Computed values

| compound | symmetry | case | theory | result |
|---|---|---|---|---|
| MoSi2-type Cr₂Al | - | - | HSE06 | lowest Γ-point phonon frequency excluding acoustic modes (imaginary reported as negative) 256.3 cm⁻¹ |
| Al1 Cr2 Mn3 | P4/mmm | at 5 GPa | WC | density of states within about 0.2 eV of the Fermi energy 0.671 states/eV per atom |